formula & symmetry & case & method & result \\
\hline
AuK$_{2}$H$_{5}$ & I4mm & - & rSCAN & computed smallest valence-to-conduction band gap at the same k-point 1.944 eV \\
Zn$_{2}$Pt$_{2}$LaCa & P-3m1 & on the lattice of SrLaPt2Zn2 & PBEsol+SOC & computed bandgap energy 0.00 eV \\